Calculated properties

adsorbate-free GaSb(110), neutral S atom on Sb's site, 1.58 nm² supercell by r2SCAN+rVV10 -> Bader charge of S in the topmost layer -0.93 e, second-layer S Bader charge -0.95 e, Bader charge of the S atom in the third atomic layer -0.93 e, net Bader charge on the S atom, fourth atomic layer -0.93 e, QTAIM charge of the S atom in the sixth atomic layer -0.91 e
rhombohedral barium titanate [#160], sulfur-on-oxygen substitution by r2SCAN meta-GGA -> net atomic charge of S from Bader analysis, defect charge state +4 1.18 e, net atomic charge of S from Bader analysis, defect charge state +2 -0.16 e, net atomic charge of S from Bader analysis, defect charge state 0 -1.13 e